Simulation summary

Within GGA-PBEsol, orthorhombic GeO₄Si (Cmmm, #65) (ε_[001] = +2.4%, uniaxial) (remark: without LO-TO splitting) is found to have a highest optical phonon frequency at Γ of 869 cm^-1.
Within GGA-PBE, MgCdZn2O4 (Pm) (+1.2% uniaxial strain along [010]) is found to have a V/N of 13 Å³/atom.
Within GGA-PBEsol, B2 AlNi (Pm-3m) (on the lattice of AlCu) is found to have a ⟨d_NN⟩ of 2.564 Å and an average of the 8 shortest interatomic distances from the Ni site of 2.564 Å.
rhombohedral Ge₅SiSn₂ (R3m, #160) (biaxially strained by -2% in the (0001) plane) was studied in GGA-PBEsol, where its near-Fermi-level density of states (DOS, window half-width ≈ 0.2 eV) equals 0.188 states/eV per atom.